{"compound": "Cu5Co", "space_group": "P4/mmm", "system": "on the lattice of CoPt5", "method": "PBEsol", "lowest optical phonon frequency at Γ (imaginary shown as negative) [1/cm]": 52.19}
{"compound": "AuRb2As", "space_group": "Cmcm", "system": "on the lattice of Cs2AuAs", "method": "r²SCAN", "remark": "doubtful", "mean high-frequency relative permittivity": 5.945, "polarization-averaged long-wavelength refractive index": 2.438}